formula  space group  functional  bulk modulus [GPa]
Si4AsTe5  Immm  r2SCAN+rVV10  61